DFT results

crystal  symmetry  case  theory  remark  substitution energy [eV]
indium(I) selenide (In2Se)  C2/m, no. 12  Pb dopant on an In site (Pb_In) (next to 4 In and 2 Se), 1/16 substitution  OFR2  doubtful: it includes the strain energy of another functional's geometry  0.41